Calculated properties

Q: What does ωB97M-V//ωB97X-D3(BJ) give for the gas-phase dissociation Sn(allyl)Cl3⁻ (in loosely held pieces) → SnCl3⁻ + allyl (remark: not checked against measurements)?
A: The dissociation energy at 0 K is 0.17 eV.

Task: estimate the r2SCAN-D4//ωB97X-D3(BJ) result for the gas-phase dissociative ionization e⁻ + SiI(NMe2)3 → SiI(NMe2)2 + NMe2⁺ + 2 e⁻ (remark: not checked against measurements; a ground state's spin is unsure; the ion is taken intact, though it has a lower isomer).
Answer: thermochemical threshold at 0 K 12.30 eV

Task: estimate the RPBE result for the Σ57 (871)[-111] symmetric tilt grain boundary in fcc Cu (remark: not checked against measurements; a lower structure may exist; the work of separation may be too high; may not be converged; may depend on the cell's size).
Answer: work of separation 2.20 J/m²

Task: estimate the r2SCAN+rVV10 result for an inhibitor layer of pivalic acid (bound by tBuCOOH → C5H9O* + O* + ½ H2) on clean molybdenum (110) surface (simulation cell cross-section 1.54 nm²) (remark: this method missed its lab check on layers' densities and losses; the first product reacted further).
Answer: saturation coverage θ_sat (filled until no sites remain or further molecules gain over 2.0 eV less than the first) 2.6 molecules per nm²

Task: estimate the LAK + Landauer transport result for the asymmetric 59° grain boundary (-9 3 4)/(7 -1 -16) in C11b MoSi2 (remark: the same calculation in r2SCAN missed its lab check on pure metals' clean boundaries; sensitive to the cell, as the crystal has few channels; a form of nearly equal energy has another resistance).
Answer: resistance–area product (RA) 25.6 fΩ m², average electron reflection coefficient, incident from the (-9 3 4) grain 72.6 %, average electron reflection coefficient, incident from the (7 -1 -16) grain 76.0 % and area-normalized Landauer conductance 0.02901 ×10¹⁵ S/m²

Task: estimate the DFT (r2SCAN) result for an O vacancy holding one H in amorphous InGaZnO4 of low density (5.24 g/cm³) (charge -1, with H bonded to Zn at 1.72 Å, In at 1.99 Å, and 2.83 Å from the nearest O) (remark: a learned potential made the glass; this method's wavenumbers just missed their lab check).
Answer: highest H vibrational frequency in the harmonic approximation 1300 cm⁻¹ and Bader charge on H -0.48 e

Task: estimate the LAK on r2SCAN geometries result for an O atom (bonded to 3 In and 1 Zn; 2.53 Å from the defect) at interstitial H (charge -1; as H on metal; nearest metals In at 1.8 Å, Zn at 1.9 Å, In at 2.5 Å, In at 2.8 Å and Zn at 2.8 Å) in amorphous In-Zn oxide (In:Zn = 1:1) (remark: such values missed their lab check; a learned potential made the glass; usually not the lowest form at this charge).
Answer: electric quadrupole coupling constant C_Q of the O-17 nucleus 1.07 MHz

Task: estimate the transition-state theory on ωB97M-V//r2SCAN+rVV10 result for the reaction O-HfCl2(OH)* + H2O → O-HfCl(OH)2* + HCl (co-reactant's ligand exchange; following O-H* + HfCl4 → O-HfCl3* + HCl and then O-HfCl3* + H2O → O-HfCl2(OH)* + HCl; the grafted Hf is bonded to one O and one OH of the surface) on low-cristobalite SiO2(101) with 4.9 single silanol groups per square nanometre (periodic surface cell, 1.63 nm²) (remark: r2SCAN+rVV10 missed its lab check on barriers; the products lie above the transition state).
Answer: common logarithm of the barrier-crossing frequency per free site, in s⁻¹, from the gas at 1 Torr and 100 °C 1.0, common logarithm of the barrier-crossing frequency per free site, in s⁻¹, from the gas at 1 Torr and 200 °C 1.4, common logarithm of the barrier-crossing frequency per free site, in s⁻¹, from the gas at 1 Torr and 300 °C 1.6, common logarithm of the barrier-crossing frequency per free site, in s⁻¹, from the gas at 1 Torr and 400 °C 1.8, log10(k/s⁻¹) from the adsorbed state at 100 °C 1.9 and log10(k/s⁻¹) from the adsorbed state at 200 °C 4.5

Q: What does rev-vdW-DF2 give for the reaction (Cp)* → cyclo[CCHCHCHCH]* + H* on Si-terminated CoSi2(111) precovered with 16.1 Si per nm² (cell cross-section 1.12 nm^2) (remark: this method missed its lab check on clean surfaces' barriers; the barrier may be too high, as the path starts above the reactants' lowest state)?
A: The activation barrier relative to the adsorbed reactant is 1.54 eV, the reverse activation barrier from the separately adsorbed products is 1.18 eV and the ΔE_TS relative to the clean surface (gas-phase reference for both) is 0.40 eV.

Q: What does PBEsol ΔSCF on r2SCAN+rVV10 geometries give for (OH + H)/GaAs(110) (one Ga-OH bond per top Ga, one As-H bond per top As) (remark: its lab check passed, but had no case like this; the surface is metastable, as it has a lower form; its calibration, in a metal, may not carry over)?
A: The bulk-like Ga 2p3/2 binding energy at about 5 Å depth (vacuum-level reference, calibrated using one measured line) is 1121.65 eV and the bulk-like As 3d5/2 binding energy at about 5 Å depth (vacuum-level reference, calibrated using one measured line) is 45.85 eV.

Task: estimate the r2SCAN on r2SCAN+rVV10 geometries result for the adsorbed product of the step N-H* + N-Hf(NH2)3* → (N)2Hf(NH2)2* + NH3 (earlier: HfCl4 binds at N-H and loses Cl as HCl, then NH3 replaces the grafted group's Cl with NH2, releasing HCl (three times)) on (0001)-oriented β-Si3N4 with surface concentrations of 6.0 × 10¹⁴ NH2/cm² and 6.0 × 10¹⁴ NH/cm² (coverage = 0.67/nm2) (remark: the product may have lower forms).
Answer: vacuum-level shift upon adsorption (vs. the adsorbate-free surface) 0.24 eV

Task: estimate the ωB97M-V//ωB97X-D3(BJ) result for the gas-phase ion-pair formation e⁻ + GaMe → Ga⁺ + CH3⁻ + e⁻ (remark: not checked against measurements).
Answer: thermochemical threshold at 0 K 8.53 eV